Calculated properties

formula & space group & system & method & remark & result \\
\hline
ordered Sn$_{0.5}$Ge$_{0.5}$O$_2$ & Cmmm, #65 & biaxial ε$_∥$ = -2%, (001) plane & PBE & - & lattice constant a 6.396 Å; lattice constant b 6.512 Å; lattice constant c 3.132 Å; density 6.500 g/cm³; mean distance to the nearest neighbour 1.933 Å; shortest distance from O to its first shell of neighbours 1.869 Å \\
fcc Sn & - & - & PBEsol+SOC & doubtful & mean Fermi velocity 14.59 10⁵ m/s \\
double perovskite La$_2$CrFeO$_6$ & R$\bar{3}$, #148 & uniaxially strained by -3% along [0001], zero transverse strain & PBE & not the ground state & mean distance to the nearest neighbour 2.069 Å; shortest distance from Fe to its first shell of neighbours 1.976 Å; longest distance from Fe to its first shell of neighbours 1.976 Å \\
Fe5Pt2Ni4Ag & Pmm2 & - & EAM (force field) & - & shear modulus (Hill average) 28.89 GPa; Young's modulus (Hill average) 80.96 GPa; Poisson's ratio (Hill average) 0.401; longitudinal speed of sound in a polycrystal 3.910 km/s; transverse speed of sound in a polycrystal 1.587 km/s; elastic Debye temperature 232.3 K \\